Calculated properties

- orthorhombic BaCuGa2 (Cmcm), (001) surface plane, d_slab = 10.6 Å: r2SCAN meta-GGA mean distance to the nearest neighbour 2.659 Å, distance between the film's outermost nuclei 8.904 Å, shortest distance between two atoms 2.358 Å
- Ta2WB2, (100) film, about 12 Å thick (on the ordered crystal's own axes), with Mo for the outermost Ta: TM theoretical band gap 0.00 eV
- BaSrGa2Al2 (P4mm), neutral Ga vacancy (site 2 of 2), 24-atom cell: rMS-RPBEl density of states within about 0.4 eV of the Fermi level 0.447 states/eV per atom
- triclinic VNICl3 (P-1), ultrathin sheet, 1 ML: rev-vdW-DF2 hole mass (harmonic mean over directions) 1.590 m_e
- monoclinic In2Ga2PAs3 (Pm), Sn incorporated on the As sublattice (Sn_As) (site 6 of 6), 1/12 substitution: DFT-LDA (remark: doubtful: it includes the strain energy of another functional's geometry) substitution energy 1.27 eV
- titanium(III) oxide, (11-20)-oriented film, roughly 8 angstroms thick: HSEsol (remark: doubtful) theoretical band gap 0.39 eV
- TaRh2 (P63/mmc), neutral Ta vacancy, 36-atom cell: HSE06 hybrid DFT density of states within about 0.4 eV of the Fermi level 0.412 states/eV per atom
- CuAsO4 (I41md): MACE-MPA-0+D3(BJ) (machine-learned potential) volume 9.8 Å³ per atom